Crystal; Space group; System; Functional; Shortest P-Mo distance [Å]; Shortest P-Al distance [Å]; Distance of P from the nearest ideal Mo site (a vacated one) [Å]; Length of P's hop [Å]
cubic Mo3Al; Pm-3n, #223; interstitial phosphorus (P_i) diffusion, highest-energy transition state of 3D migration, P with 6 Mo and 1 Al neighbors, host Mo off-site; r2SCAN; 2.11; 2.20; 1.30; 1.85